HSE06 predicts that interstitial Ti in Al4Sb3As (space group P-43m) (an ordered alloy) has a distance from the Ti atom to its nearest neighbour, Al (charge +2) of 2.83 Å.